formula; space group; case; functional; remark; result
zinc-blende GaAs; F-43m; B on Ga's site next to Ga on As's site, charge +1, spin 1/2, about Cs symmetry, nucleus: Ga with 1 B at 2.09 Å and 2 Ga at 2.57 Å, part of the defect and with the most spin; HSE06 hybrid DFT; "probably depends on the cell's size; the isotropic part lacks core polarization"; "A_iso(⁶⁹Ga) -85.3 MHz; anisotropic part (A∥ − a_iso)/2 of the ⁶⁹Ga hyperfine interaction 77.2 MHz"
amorphous In-Zn oxide (In:Zn = 1:5); -; Zn atom (bonded to 4 O at 1.91 to 2.01 Å) (the higher in coupling of 2 such), defect-free, quenched sample 3; r2SCAN with semicore states; "such values missed their lab check; a learned potential made the glass"; ⁶⁷Zn NMR quadrupolar coupling parameter C_Q 19.5 MHz
ordered Ga0.25Al0.75P; P-43m, No. 215; interstitial Pd atom, ordered phase of the alloy; r2SCAN meta-GGA; -; shortest Pd–Al bond length, q = +1 2.50 angstrom
amorphous-phase SnO2; -; one Ar atom, guest in the most stable position of one cell, its centre 2.71 Å from the nearest atom of the empty glass, nearest guest–host pair Ar–O at 2.81 Å; rev-vdW-DF2 on r2SCAN+rVV10 geometries; "not checked against measurements; a learned potential made the glass"; solution energy (relative to the free gas, negative if bound) 0.25 eV
one additional C atom incorporated in an amorphous Ti47N33O20 matrix; -; in one cell, at the highest saddle of the easiest endless path, with nearby atoms N 1.38, Ti 1.97, Ti 1.98, Ti 2.02 Å away; r2SCAN meta-GGA; a learned potential made the glass; "partial charge on carbon from Bader analysis -0.57 e; estimated partial volume per C atom 17.7 Å^3; max. host atom displacement (N moves most) 1.40 angstrom"
O-vacancy–2H complex near the interface of an amorphous Al2O3 overlayer on monolayer WSe2; -; 1.7 Å into the a-Al2O3 from interface 1; HSE06+D3(BJ); "one site in one model; includes a wider rearrangement of the stack; this method missed its lab check"; E(+2/0) − Ev, 1L-WSe2 0.81 eV
reaction of Si(OH)F2-OH with the H2F3⁻ ion in water that breaks the Si-O bond; -; microsolvated by 3 extra waters, 1 mol/L etchant, associative route; LC-ωPBE-D3(BJ)/SMD//B3LYP-D4; this method missed its lab check; Gibbs free energy of the product complex relative to the separated reactants at 25 °C -46.4 kJ mol⁻¹
monoclinic hafnium dioxide; P2_1/c, No. 14; complex of a F substitutional on O and a Lu substitutional on Hf, O site, CN = 3 (Hf), d_avg = 2.08 Å, M = 1 μB (q = +1), 0 μB (q = 0); HISS; "from an extrapolated curve; such values missed their lab check"; "structural relaxation energy of the q = +1 state from the atomic positions of the q = 0 state 1.34 eV; dimensionless Huang–Rhys coupling constant S for the defect relaxing in charge state +1 from its charge 0 geometry 44"
cluster of 4 Ti atoms on the bare RuAl(110) surface; -; most favorable adsorption geometry found, cluster unreacted with the surface; RPBE; the same calculation in r2SCAN+rVV10 missed its lab check; "binding energy per atom relative to isolated adatoms (positive = bound) -0.29 eV; detachment energy of one atom to an isolated adatom -0.47 eV; energy per metal atom referenced to the bulk phase of the metal -0.27 eV; E_bind per atom, free-atom reference (positive = stable) 5.08 eV; dissociation energy into adsorbed 2-atom and 2-atom clusters -0.71 eV"
clean rutile TiO2(110); -; reaction SiH3(NiPr2) → SiH3* + NiPr2* (dissociative adsorption), periodic surface cell, 1.15 nm²; HSE06-D3(BJ)//r2SCAN+rVV10; "not checked against measurements; sensitive to the slab's thickness"; "ΔE_ads before reaction (negative if bound) -1.23 eV; reaction energy from separated reactants to product -1.87 eV; reaction energy for the lowest-energy site found, from separated reactants to product -2.08 eV"
amorphous In-Zn oxide (In:Zn = 1:3); -; "O atom (bonded to 2 In and 2 Zn; 3.44 Å from the defect) at interstitial H (charge +1; as a hydroxyl; nearest metals Zn at 2.3 Å, Zn at 2.5 Å, In at 2.8 Å, In at 2.8 Å and In at 3.0 Å)"; r2SCAN meta-GGA; "not checked against measurements; a learned potential made the glass; includes a lasting rearrangement of the glass; without the cell's charged background, about 0.2 eV higher per unit of positive charge; with the core hole its sign may differ"; "initial-state ΔBE(O 1s) vs. the O mean in the defect-free film -0.05 eV; defect-induced initial-state shift in the O 1s binding energy of the same atom -0.05 eV"
antiferrodistortive strontium titanium oxide; -; Co substitutional on Ti, μ_tot(q = +1) = 2 μB, μ_tot(q = 0) = 1 μB; HSE06 hybrid DFT; "the same atoms are lower as another defect; the spin is unsure; depends on the cell's size; may include a distortion of the host itself; such energies were too low in their lab check"; "vertical emission energy for recombination of a conduction band electron with the defect in charge state +1 2.06 eV; vertical photoionisation energy for hole release from charge state +1 1.30 eV"